First-principles data

## SrCaY4S8 (R3m), neutral Y vacancy (4-fold site), 28-atom cell
DFT-PBEsol results
remark: doubtful: the cells may differ in a second way, such as a distortion that only some of them made, so their differences needn't come from the stated change
net spin magnetization integrated over the cell: 0.975 μB
largest atomic spin magnetic moment: 0.302 μB

## AgCu3Li4O8Sr4 (Pm, #6)
DFT-HSE06 results
mean nearest-neighbour (NN) distance of copper for a coordination number of 2: 1.836 Å
mean nearest-neighbour (NN) distance of silver for a coordination number of 2: 2.129 Å